First-principles data

## trigonal NbWSe$_2$Te$_2$ (P3m1), neutral Te-site vacancy (next to 3 Nb), calculated in a cell of 24 atoms
PBE+D3(BJ) results
density of states within about 0.4 eV of the Fermi level: 0.265 states/eV per atom

## tetragonal Fe$_2$LaCeSi$_2$ (P4mm), substitutional Ba on the La site, site fraction 1/4
DFT-PBEsol results
density of states within about 0.4 eV of the Fermi level: 1.389 states/eV per atom

## fluorite-type lutetium dihydride, neutral C interstitial, calculated in a cell of 24 atoms
DFT (r2SCAN) results
density of states within about 0.4 eV of the Fermi level: 0.119 states/eV per atom

## In4BAs2Sb3 (Cm)
DFT-PBE results
density of states within about 0.4 eV of the Fermi level: 0.104 states/eV per atom

## B2 AuLu
DFT (r2SCAN) results
density of states within about 0.4 eV of the Fermi level: 0.477 states/eV per atom

## monoclinic ordered W$_{0.75}$Mo$_{0.25}$Si$_2$ (P2/m), substitutional Mn on the W site (site 1 of 2), site fraction 1/6
DFT (r2SCAN) results
density of states within about 0.4 eV of the Fermi level: 0.131 states/eV per atom
spin polarisation near the Fermi level: 29.71 %
net spin moment of the cell: 0.985 μB
largest spin moment on one atom: 1.342 μB

## Sr2TiRuO6 (P4/mmm)
DFT-PBEsol results
density of states within about 0.4 eV of the Fermi level: 0.361 states/eV per atom

## cubic TiTa$_3$C$_4$ (Pm$\bar{3}$m)
DFT (r2SCAN) results
remark: doubtful
density of states within about 0.4 eV of the Fermi level: 0.322 states/eV per atom

## cubic rhenium trioxide (Pm$\bar{3}$m)
DFT-PBE results
remark: doubtful: the k-mesh, or the interpolation on it, may be too coarse
density of states within about 0.4 eV of the Fermi level: 0.260 states/eV per atom

## monoclinic ordered Hf$_{0.4}$Zr$_{0.6}$N (C2/m)
DFT-PBE results
density of states within about 0.4 eV of the Fermi level: 0.315 states/eV per atom

## hexagonal Al$_5$Ni$_2$ (P6$_3$/mmc), neutral Al antisite on the Ni site (12-fold site), calculated in a cell of 28 atoms
DFT-PBEsol results
density of states within about 0.4 eV of the Fermi level: 0.344 states/eV per atom

## cubic Ni$_4$TaTi (F$\bar{4}$3m), neutral Ni antisite on the Ta site, calculated in a cell of 24 atoms
RPBE results
density of states within about 0.4 eV of the Fermi level: 1.144 states/eV per atom
net spin moment of the cell: 0.001 μB
largest spin moment on one atom: 0.000 μB

## monoclinic Ni$_3$IrTi$_4$Si$_4$ (Pm), neutral Ir antisite on the Ni site (site 3 of 3), calculated in a cell of 24 atoms
AM05 results
density of states within about 0.4 eV of the Fermi level: 0.640 states/eV per atom

## cubic nickel diselenide (NiSe$_2$) (Pa$\bar{3}$), neutral Ni-site vacancy, calculated in a cell of 24 atoms
DFT-PBEsol results
density of states within about 0.4 eV of the Fermi level: 0.598 states/eV per atom

## rhombohedral nickel monoaluminide (NiAl) (R$\bar{3}$m)
PW91 results
density of states within about 0.4 eV of the Fermi level: 0.425 states/eV per atom

## rhombohedral Nb$_3$CN$_2$ (R32), neutral C-site vacancy, calculated in a cell of 24 atoms
DFT-PBE results
density of states within about 0.4 eV of the Fermi level: 0.314 states/eV per atom

## trigonal Na$_2$H (P$\bar{3}$m1)
DFT-PBE results
density of states within about 0.4 eV of the Fermi level: 0.196 states/eV per atom

## PdPtNi2Ge2Si2 (Pm)
WC results
density of states within about 0.4 eV of the Fermi level: 0.291 states/eV per atom

## cubic molybdenum (Mo) (Im$\bar{3}$m), Cr substitutional, site fraction 1/32
DFT-PBE results
density of states within about 0.4 eV of the Fermi level: 0.672 states/eV per atom

## orthorhombic palladium silicide (Pd$_2$Si) (Pnma), substitutional Au on the Pd site (4-fold site), site fraction 1/16
DFT (r2SCAN) results
density of states within about 0.4 eV of the Fermi level: 0.170 states/eV per atom

## TaNbCN (P3m1), Zr substituting for Nb, 11.1% Zr
DFT (r2SCAN) results
density of states within about 0.4 eV of the Fermi level: 0.377 states/eV per atom

## cubic Rh$_3$LaB (Pm$\bar{3}$m), substitutional O on the B site, x_O = 25%
LAK results
remark: doubtful
density of states within about 0.4 eV of the Fermi level: 0.693 states/eV per atom

## rhombohedral IrMo (R$\bar{3}$m)
PBE+rVV10L results
density of states within about 0.4 eV of the Fermi level: 0.819 states/eV per atom

## tetragonal SnInAg$_6$ (P4/mmm)
DFT-PBEsol results
remark: doubtful
density of states within about 0.4 eV of the Fermi level: 0.316 states/eV per atom

## TaWS3Te (P3m1)
revTPSS results
density of states within about 0.4 eV of the Fermi level: 0.417 states/eV per atom

## monoclinic TiZrHf$_4$N$_6$ (C2/m)
WC results
density of states within about 0.4 eV of the Fermi level: 0.334 states/eV per atom
energy of mixing from Hf2ZrN3 and Hf2TiN3 in the Immm structure: 3.958 meV/atom

## cubic Si$_7$C (P$\bar{4}$3m)
PBE+D2 results
density of states within about 0.4 eV of the Fermi level: 0.081 states/eV per atom

## hexagonal TaVSe$_4$ (P$\bar{6}$m2)
PBE+D3(BJ) results
density of states within about 0.4 eV of the Fermi level: 0.571 states/eV per atom
spin polarisation near the Fermi level: -14.53 %
largest spin moment on one atom: 0.834 μB

## Cu2Cd Laves phase (P63/mmc), Ag substituting for Cd, 8.33% Ag
optB88-vdW results
density of states within about 0.4 eV of the Fermi level: 0.336 states/eV per atom

## monoclinic TiMo$_2$NbN$_4$ (P2/m), substitutional W on the Mo site (site 2 of 2), x_W = 25%
WC+SOC results
density of states within about 0.4 eV of the Fermi level: 0.343 states/eV per atom

## TiPt3SSe7 (Pm)
DFT (LDA) results
density of states within about 0.4 eV of the Fermi level: 0.226 states/eV per atom

## rhombohedral Ga$_2$AsBi (R3m), substitutional Sn on the As site, site fraction 1/13
DFT (r2SCAN) results
density of states within about 0.4 eV of the Fermi level: 0.093 states/eV per atom